Computed values

Calculations on the reaction O-H* + AlCl3 → O-AlCl2* + HCl (first ligand exchange) on hydroxylated monoclinic ZrO2(-111), with 2.3 terminal OH, 2.3 bridging OH and 2.3 H2O per nm² (1.33 nm² surface cell) with r2SCAN+rVV10 yield a highest occupied level of the slab relative to the vacuum level before the reaction of -6.65 eV and an energy of the slab's lowest unoccupied state relative to the vacuum level before reaction of -2.17 eV. With r2SCAN, we obtain for a Zn atom (bonded to 4 O; 3.47 Å from the defect) at an O vacancy with one H 4.3 Å away (charge +1; as H on metal; the missing O was bonded to 3 Ga and 1 Zn; the metals nearest to the vacant site are Ga at 2.1 Å, Zn at 2.2 Å, Ga at 2.4 Å, Ga at 2.5 Å and Ga at 3.1 Å) in low-density amorphous InGaZnO4 (5.53 g/cm³) (remark: not checked against measurements; a learned potential made the glass; the structure isn't a minimum in HSE06; without the cell's charged background, about 0.2 eV higher per unit of positive charge; with the core hole its sign may differ) an initial-state Zn 1s core-level binding energy shift relative to the Zn average in the defect-free film of 0.44 eV and a Zn 1s binding energy shift without final-state effects, relative to the same atom in the absence of the defect of 0.27 eV. Calculations on solid Pb(C14H23)2 (C14H23 has SMILES CC(C)c1cc(C(C)C)c(C(C)C)[cH-]1) (P-1 molecular crystal with 1 formula unit in the primitive unit cell) with rev-vdW-DF2 yield a D_calc of 1.504 g/cm³ and a lowest zone-center optical phonon frequency of 33 cm^-1. With r2SCAN, we obtain for wurtzite Al0.75Sc0.25N with zirconium substituted on 6.25% of cation sites and a compensating cation-vacancy concentration of 2.08% of cation sites ((0001) epitaxial film, biaxial strain of 0%, alloy modelled by one Al32Sc12Zr3N48 SQS, spatially uniform P reversal passing through hexagonal BN-like layers) (remark: not checked against measurements) a polarisation switching barrier of 211.2 meV per formula unit, a reaction energy of polarization switching, E_final − E_initial, without dopant rearrangement of 9.2 meV per formula unit and a half of the polarisation reversal 2P_s along the c-axis of 102.4 μC/cm2.